Simulation summary

We ran DFT-r2SCAN on Ru2Si on Si(001), with segregated Sb and found that its interfacial energy γ is 0.03 J/m2.

When a RhSn contact on ZnO(10-10) is calculated with DFT-r2SCAN, the interfacial energy γ is 1.16 J/m2.

When a Pb contact on AlAs(001) is calculated with DFT-r2SCAN, the interfacial energy γ is 0.69 J/m2.

When a NbIr contact on ZnO(10-10) is calculated with DFT-r2SCAN, the interfacial energy γ is 0.43 J/m2.

We ran DFT-r2SCAN on a HfB2 contact on Ga2AsSb(001) and found that its interfacial energy γ is 1.97 J/m2.

When Y3Si5 on Si(111), with segregated Al is calculated with DFT-r2SCAN, the interfacial energy γ is 0.29 J/m2.

We ran DFT-r2SCAN on a Ti2Ga contact on 3C-SiC(001) and found that its interfacial energy γ is 1.22 J/m2.

When a Mo3Si contact on Si(001), with W segregated at the interface is calculated with DFT-r2SCAN, the interfacial energy γ is 1.52 J/m2.

When a HfB2 contact on GaAs(001) is calculated with DFT-r2SCAN, the interfacial energy γ is 1.66 J/m2.

We ran DFT-r2SCAN on a Rh2Si contact on Si(110), with S segregated at the interface and found that its interfacial energy γ is -0.05 J/m2.

We ran DFT-r2SCAN on a PdGa contact on diamond(111) and found that its interfacial energy γ is 3.96 J/m2.

When a Ba contact on 3C-SiC(001) is calculated with DFT-r2SCAN, the interfacial energy γ is 1.46 J/m2.

We ran DFT-r2SCAN on an Er3Si5 contact on Si(001) and found that its interfacial energy γ is 0.94 J/m2.

We ran DFT-r2SCAN on YZn on Ge(110) and found that its interfacial energy γ is -0.97 J/m2.

When a NbS contact on ZnO(000-1) is calculated with DFT-r2SCAN, the interfacial energy γ is -0.01 J/m2.

When TiZn2 on Si(001) is calculated with DFT-r2SCAN, the interfacial energy γ is 0.70 J/m2.

We ran DFT-r2SCAN on a RuO2 contact on β-Ga2O3(001) and found that its interfacial energy γ is 1.87 J/m2.

When a NiSi contact on In2AsP(001) is calculated with DFT-r2SCAN, the interfacial energy γ is 1.26 J/m2.

We ran DFT-r2SCAN on a Ti3Pd5 contact on 3C-SiC(110) and found that its interfacial energy γ is 2.13 J/m2.

When Mo3Ge on AlN(10-10) is calculated with DFT-r2SCAN, the interfacial energy γ is 2.19 J/m2.

We ran DFT-r2SCAN on a Ca5Ag3 contact on Si(110) and found that its interfacial energy γ is 0.19 J/m2.

We ran DFT-r2SCAN on an Ag3In contact on AlN(0001) and found that its interfacial energy γ is 1.72 J/m2.

When CuSe2 on ZnO(10-10) is calculated with DFT-r2SCAN, the interfacial energy γ is 0.96 J/m2.

We ran DFT-r2SCAN on Sc3CoC4 on Si(110) and found that its interfacial energy γ is 0.41 J/m2.

When a LaS contact on Ge(111) is calculated with DFT-r2SCAN, the interfacial energy γ is 0.49 J/m2.

We ran DFT-r2SCAN on ZrNi2Si2 on GaN(10-10) and found that its interfacial energy γ is 1.58 J/m2.

When a Sc5Si3 contact on Si(111), with Y segregated at the interface is calculated with DFT-r2SCAN, the interfacial energy γ is 0.31 J/m2.

We ran DFT-r2SCAN on Pt2Sn3 on 6H-SiC(0001) and found that its interfacial energy γ is 1.15 J/m2.

We ran DFT-r2SCAN on Zr3In on GaAs(110) and found that its interfacial energy γ is -0.26 J/m2.

When IrSn2 on CdSe(000-1) is calculated with DFT-r2SCAN, the interfacial energy γ is 0.50 J/m2.

We ran DFT-r2SCAN on a HfSi contact on Ge(110) and found that its interfacial energy γ is 1.14 J/m2.

We ran DFT-r2SCAN on a K contact on ZnO(0001) and found that its interfacial energy γ is 0.19 J/m2.